Simulation summary

PBEsol + Landauer transport predicts that C at the Σ5 (310)[001] symmetric tilt grain boundary in bcc W (interstitial solute, areal density 6.3 nm⁻²) (remark: the same calculation in r2SCAN missed its lab check on pure metals' clean boundaries; the solute changed the boundary's structure; may not be converged) has a specific resistance added to the clean boundary's of 1.05 fΩ m², a specific resistance of 2.08 fΩ m², a mean electron reflection probability of 66.4 % and a Landauer conductance per area of 0.3190 ×10¹⁵ S/m².

PBEsol + Landauer transport gives Sn at the symmetric Σ11 (113)[1-10] tilt GB in face-centered cubic Rh (solute in place of Rh, solute density per area 8.35 nm⁻²) (remark: the same calculation in r2SCAN missed its lab check on pure metals' clean boundaries; may not be converged) a specific resistance added to the clean boundary's of 0.549 fΩ m², a specific resistance of 0.750 fΩ m², a mean electron reflection probability of 63.8 % and a Landauer conductance per area of 0.8499 ×10¹⁵ S/m².

PBEsol + Landauer transport gives interstitial C at the asymmetric 35.4° grain boundary (1 -4 1)/(-11 -4 5) (Σ27) in fcc Ir (site ranked 2 of 148 from the most stable by a learned potential, 1.06 solute atoms per nm²) (remark: the same calculation in r2SCAN missed its lab check on pure metals' clean boundaries) a specific resistance added to the clean boundary's of 0.034 fΩ m², a specific resistance of 0.644 fΩ m², a mean electron reflection probability (incident from the (1 -4 1) grain) of 57.3 %, a mean electron reflection probability (incident from the (-11 -4 5) grain) of 56.6 % and a Landauer conductance per area of 0.8835 ×10¹⁵ S/m².

LAK + Landauer transport gives Mo substituting for Al at the Σ5 (310)[001] symmetric tilt grain boundary in L12 Al3Sc (0.95 solute atoms per nm²) (remark: the same calculation in r2SCAN missed its lab check on pure metals' clean boundaries; may not be converged) a specific resistance added to the clean boundary's of 0.11 fΩ m², a specific resistance of 1.92 fΩ m², a mean electron reflection probability of 52.6 % and a Landauer conductance per area of 0.2735 ×10¹⁵ S/m².

LAK + Landauer transport predicts that the (112) symmetric tilt grain boundary about the [1-10] axis in θ-CuAl2, with Mo replacing Al (number of solute atoms per unit GB area = 1.21 nm⁻²) (remark: the same calculation in r2SCAN missed its lab check on pure metals' clean boundaries; may include another fault beside the boundary; a lower structure may exist; may not be converged) has a specific resistance added to the clean boundary's of 0.318 fΩ m², a specific resistance of 0.930 fΩ m², a mean electron reflection probability of 47.5 % and a Landauer conductance per area of 0.5111 ×10¹⁵ S/m².

LAK + Landauer transport gives Zn at the Σ19 symmetric tilt GB in fcc Cu with boundary plane (331) and tilt axis [1-10] (solute in place of Cu, solute density per area 3.59 nm⁻²) (remark: the same calculation in r2SCAN missed its lab check on pure metals' clean boundaries; may not be converged) a specific resistance added to the clean boundary's of 0.024 fΩ m², a specific resistance of 0.288 fΩ m², a mean electron reflection probability of 24.9 % and a Landauer conductance per area of 0.8670 ×10¹⁵ S/m².

PBEsol + Landauer transport predicts that Sn substituting for Si at the (011) twin boundary in MnP-type NiSi (3.01 solute atoms per nm²) (remark: the same calculation in r2SCAN missed its lab check on pure metals' clean boundaries; may not be converged) has a specific resistance added to the clean boundary's of 0.21 fΩ m², a specific resistance of 1.99 fΩ m², a mean electron reflection probability of 53.2 % and a Landauer conductance per area of 0.2669 ×10¹⁵ S/m².